Calculated properties

formula & symmetry & case & method & remark & equilibrium activation energy of diffusion by W vacancies, from its most stable site (W-rich) [eV] & equilibrium activation energy of diffusion by W vacancies, from its most stable site (C-rich) [eV] \\
\hline
CW & P-6m2 & solute Na atoms, element-rich limits at μ_i = μ_i(pure element) or where a vacancy formation energy reaches zero, other compounds neglected & PBEsol on r²SCAN geometries & the same calculation in r2SCAN missed its lab check; may not be converged with the cell's size; this route is in doubt & 9.47 & 8.98 \\